Calculated properties

We ran r2SCAN+rVV10 on the band of the symmetric N-H stretch of weakly hydrogen-bonded NH2 bonded to Hf and Si (the higher in wavenumber of 2 such; one mode per cell) at the reacting site after the step N-HfCl2(NH2)* + NH3 → N-HfCl(NH2)2* + HCl (earlier: HfCl4 binds at N-H and loses Cl as HCl, then NH3 replaces the grafted group's Cl with NH2, releasing HCl) on β-Si3N4(0001) with surface densities of 6.0 nm⁻² for NH2 and 6.0 nm⁻² for NH (1.5 nm² cell) (remark: the product may have lower forms) and found that its average length of the stretching bonds is 1.011 Å, its longitudinal interatomic force constant (Cartesian IFC) of the bond is 41.8 eV/Å² and its d(H···N) is 2.42 Å. We ran r2SCAN+rVV10//rev-vdW-DF2 on the elementary step RhF6* → RhF5* + F* on CH3-covered Rh(111) with 6.0 preadsorbed CH3 per nm² (1.01 nm² cell) (remark: the same calculation in rev-vdW-DF2 missed its lab check on clean surfaces' barriers; the search may have missed a lower arrangement of the layer; any barrier to entering the layer is left out; the slab's lower magnetic state isn't used) and found that its apparent activation barrier, referenced to the gas-phase reactant is -5.12 eV. When a parallel bilayer of CdI2-type ZnI2 sliding from AbC AbC to AbC BcA stacking (sites lettered from the bottom, anions in capitals) is calculated with r2SCAN+rVV10 (remark: not checked against measurements), the AbC AbC-stacked interlayer binding energy is 12.69 meV Å⁻². We ran r2SCAN+rVV10 on N2O adsorbed on chlorinated rutile TiO2(110) with 2.6 terminal and 2.6 bridging Cl per nm² (coverage 0.87 per nm², intact) (remark: not checked against measurements; depends on the slab's thickness) and found that its binding energy to the surface (negative if bound) is -0.61 eV.